r²SCAN+rVV10 run on Pr₆RuBr₁₀ (P1̄), (011) facet, top layer Br, then Br (out of PrBr), Br, Pr, Pr (out of PrBr) and PrBr, from the bulk band edges (remark: 4f levels left out) finished: electron affinity (EA) = 3.70 eV
r²SCAN run on La₆ZnGe₂S₁₄ (P3), (112̄0) facet, top layer La, then LaS, from the bulk band edges finished: electron affinity (EA) = 2.19 eV
r²SCAN+U run on WMo2O6 (P42/mnm), (100) surface, ending in O over 2 O, from the bulk band edges finished: electron affinity (EA) = 5.14 eV
r²SCAN run on BaSnO₂ (P2₁/c), (001) facet, top layer O, then Ba₂Sn₂O₂, from the bulk band edges finished: electron affinity (EA) = 1.56 eV
HSE06 run on Mg₆Sn₂Ge (Immm), (013) facet, top layer Mg, then 2 Mg, from the bulk band edges finished: electron affinity (EA) = 2.90 eV
HSE06 run on Sr5W3O14 (Cc), (001) surface, ending in Sr over Sr and O, from the bulk band edges finished: electron affinity (EA) = 0.38 eV
r²SCAN run on orthorhombic KCdF₃ (Pnma), (010) facet, top layer F, then Cd, from the bulk band edges finished: electron affinity (EA) = 2.83 eV
r²SCAN run on cubic Sr₂Si, (110) facet, top layer Sr₂Si, then Sr₂Si, from the bulk band edges finished: electron affinity (EA) = 2.63 eV
r²SCAN run on Ge5Si11 (P1), (010) surface, ending in Ge over Si and Ge, from the bulk band edges finished: electron affinity (EA) = 4.24 eV
HSE06 run on Pr(HF)(BF₄)₂F (P2₁/m), (001) facet, top layer 2 F (out of HF₃), then B, F, F, HF (out of HF₃) and F, from the bulk band edges (remark: 4f levels left out) finished: electron affinity (EA) = 3.41 eV
HSE06 run on B₆P (R3̄m), (0001) facet, top layer 3 B, then P, 3 B and 3 B, from the bulk band edges finished: electron affinity (EA) = 3.64 eV
HSE06 run on Ba4GeSiS8 (Pmc21), (100) surface, ending in S over Ba2GeS2, from the bulk band edges finished: electron affinity (EA) = 2.74 eV